Task: estimate the r2SCAN result for tetragonal Ta3Hg (P4/nmm).
Answer: formation enthalpy 0.13 eV per atom

Task: estimate the r2SCAN result for orthorhombic CsRh3O6 (Cmcm).
Answer: formation enthalpy -1.10 eV per atom

Q: What does r2SCAN give for orthorhombic NaGdIn11Al3F24 (Cmmm)?
A: The formation enthalpy is -2.63 eV per atom.

Task: estimate the r2SCAN result for monoclinic RuIrSb2Te2 (P2_1/c).
Answer: formation enthalpy -0.35 eV per atom